[HSE06 (relaxed in HSE06)] missing oxygen atom in an amorphous InGaZnO4 network quenched at 270 K/ps, 168-atom supercell, sample 6, EF at the CBM, referenced to ½O2 (remark: a learned potential made the glass; not checked against measurements): E_f + Em (lowest formation energy, long-range migration barrier), q = +2 = 3.31 eV
[r2SCAN+rVV10] H-covered Si(100)-p(2×1) with all dimers doubly occupied (one H per dimer Si), Co atom (in C3CoNO4; bonded to 3 C and N) of reacted Co(CO)3(NO) (inserted into a surface Si-Si bond), at a coverage of 0.85/nm² (remark: other products may be lower): minimum Co–C bond length = 1.76 Å, maximum Co–C bond length = 1.77 Å, bond length d(Co-N) = 1.78 Å, height h above the top non-H atom of the adsorbate-free slab = 2.8 Å
[PBEsol] Σ5 (001) twist grain boundary in rock-salt MgO (remark: from thin grains and few k-points, so it can be tenths of an eV off): highest occupied level vs. bulk VBM = 0.13 eV, lowest empty level relative to the bottom of the bulk conduction band = -0.75 eV
[harmonic transition-state theory on RPBE//rev-vdW-DF2] dissociation of adsorbed CH3C(CH)C(CH3)CHO into adsorbed CH3C(C)C(CH3)CHO and H on Ru(10-15): 200 °C forward rate constant, log10(k/s⁻¹) = 13.0, 300 °C forward rate constant, log10(k/s⁻¹) = 13.1, 400 °C forward rate constant, log10(k/s⁻¹) = 13.1, log10 of the reverse reaction rate per site in s⁻¹ at unit coverages and 300 °C = 4.8
[HSE06] Si(001)–SiO2 interface, O atom (bonded to 2 Si at 1.60 to 1.61 Å with an angle of 129°; 5.3 Å into the amorphous SiO2 from the interface) in a stack (remark: one small model of the interface): IAO partial charge on O in the ground state = -0.93 e
[RPBE//rev-vdW-DF2] reaction H2O* + I* → HI* + OH* on the Al/Rh-terminated RhAl(110) surface (remark: not checked against measurements): energy of reaction with all species adsorbed separately = 1.35 eV
[ωB97M-V/C-PCM//B3LYP-D4] aqueous cleavage of the Si-O bond of Si(CH2SiH3)(OH)2-OSiH3 (a cluster model of a low-k film or a silane's monolayer) by HF2⁻, associative pathway, 3 additional explicit waters, etchant concentration 1 mol/L (remark: this method missed its lab check): Gibbs free energy of the product complex relative to the separated reactants at 25 °C = 15.8 kJ/mol
[optB88-vdW//r2SCAN+rVV10] bare Mo(110) slab, reaction Mo(PhEt)2 → C16H19Mo* + H* (by C-H scission; Mo(PhEt)2 = bis(ethylbenzene)molybdenum) at a full inhibitor layer of pyridine (bound by pyridine → C5H4N* + ½ H2; 4.6 per nm²), cell footprint 1.54 nm² (remark: not checked against measurements; a structure isn't fully relaxed): apparent barrier (transition state vs. separated reactants) = 1.14 eV, ETS(inhibited) − ETS(uninhibited), each at its best site = 4.00 eV, reaction energy with the products still adsorbed, referenced to the separated reactants = 0.56 eV
[scalar-relativistic r2SCAN] single gas-phase pair of neutral Ar and Xe atoms, spin treatment: unrestricted, state: lowest found: net number of unpaired electrons at 2.2 Å = 0.00, net number of unpaired electrons at 2.4 Å = 0.00, net number of unpaired electrons at 2.6 Å = 0.00, net number of unpaired electrons at 2.8 Å = 0.00, net number of unpaired electrons at 3 Å = 0.00, net number of unpaired electrons at 3.25 Å = 0.00
[RPBE//r2SCAN+rVV10] (100) crystal plane of beta-phase ZrF4, as a surface, reaction Zr(NH2)3* + F* + NH3(g) → Zr(NH2)4* + HF(g) at a top Zr atom (originally bonded to 6 F), simulation cell with a 1.54 nm² cross-section parallel to the surface (remark: not checked against measurements; a state may be metastable): reaction energy ΔE for taking up the ligand = 1.52 eV
[harmonic transition-state theory on rev-vdW-DF2] the reaction BH2Cl* → BH2* + Cl* on Ni(111) (remark: this method missed its lab check on barriers): 200 °C forward rate constant, log10(k/s⁻¹) = 10.2, 300 °C forward rate constant, log10(k/s⁻¹) = 10.7, 400 °C forward rate constant, log10(k/s⁻¹) = 11.1, log10 of the reverse reaction rate per site in s⁻¹ at unit coverages and 300 °C = 7.2, common logarithm of the reaction probability per molecule striking the surface from the gas at 300 °C = 0.0
[r2SCAN] ruthenium monosilicide in No. 221, brittle cleavage parallel to the (100) crystallographic plane, cleaved between atomic layers 1.46 Å apart, one surface Ru-terminated and the other Si-terminated (remark: r2SCAN probably overstates the clean faces' magnetism): cohesive stress at a rigid separation of 1.05 Å = 31.1 GPa, cohesive stress at a rigid separation of 1.4 Å = 22.8 GPa, cohesive stress at a rigid separation of 1.9 Å = 12.8 GPa, cohesive stress at a rigid separation of 2.6 Å = 6.38 GPa, cohesive stress at a rigid separation of 3.6 Å = 2.50 GPa
[LAK] Al1 Pd2 Sr2 in No. 43, DFT-r2SCAN optimised structure, c0 < a0 < b0: ⟨vF⟩ = 3.61 ×10⁵ m/s
[RPBE] Ni_5/NiAl(110) (clean surface), minimum-energy configuration found, non-reacted with the surface (remark: the same calculation in r2SCAN+rVV10 missed its lab check; a larger cell may hold a lower, longer shape): detachment energy of one atom to an isolated adatom = 0.49 eV
[transition-state theory on r2SCAN+rVV10] bare W(110) slab, reaction HfCpCl3 → C5H4Cl3Hf* + H* (by C-H scission; HfCpCl3 = trichloro(cyclopentadienyl)hafnium) at a full inhibitor layer of aniline (bound by aniline → C6H6N* + ½ H2; 2.0 per nm²), surface cell area 1.48 nm², p = 10 Pa (remark: not checked against measurements; with estimated vibrations): Arrhenius activation energy of the surface reaction starting from the adsorbed state at 250 °C = 0.36 eV, log10 A (s⁻¹), reaction from the adsorbed state, 250 °C = 13.1, log10 of the surface reaction rate constant relative to the adsorbed state, k in s⁻¹, T = 250 °C = 9.6, log10 of the backward rate constant (s⁻¹) at 250 °C = 9.3, base-10 logarithm of the reactive sticking coefficient, 250 °C = -0.1
[HSE06 on r2SCAN geometries] amorphous In-Ga-Zn oxide (In:Ga:Zn = 1:1:4), Zn atom (bonded to 4 O; 3.80 Å from the defect) at an O vacancy holding one H (charge -1; as H on metal; the missing O was bonded to 1 In, 1 Ga and 2 Zn; nearest metals Zn at 1.6 Å, In at 1.6 Å, Zn at 2.1 Å, Zn at 2.4 Å and Ga at 2.9 Å) (remark: such values missed their lab check; a learned potential made the glass; it may ionize in a larger cell; metals trap two of the electrons, and in HSE06 such forms are almost never as stable as charge +1): ⁶⁷Zn NMR quadrupolar coupling parameter C_Q = 19.6 MHz